Computed values

orthorhombic La2AgKSe4 (space group Imma, orthorhombic) by DFT (r2SCAN) -> average volume per atom 30 Å³ per atom
trigonal Zn2EuSb2 (space group P-3m1, trigonal) by DFT (r2SCAN) -> average volume per atom 26 Å³ per atom
tetragonal Ba5Sb3 (space group I4/mcm, tetragonal) by DFT (r2SCAN) -> average volume per atom 42 Å³ per atom
monoclinic AuCsS3 (space group P2_1/c, monoclinic) by DFT-PBEsol -> average volume per atom 29 Å³ per atom
hexagonal Ni5Ca (space group P6_3mc, hexagonal) by DFT (r2SCAN) -> average volume per atom 13 Å³ per atom
monoclinic SnK2Si (space group C2/c, monoclinic) by DFT (r2SCAN) -> average volume per atom 36 Å³ per atom
SrFe3O5 (space group Cmcm) by r²SCAN+U -> average volume per atom 11 Å³ per atom
CaAuSi (space group Imm2) by DFT (r2SCAN) -> average volume per atom 20 Å³ per atom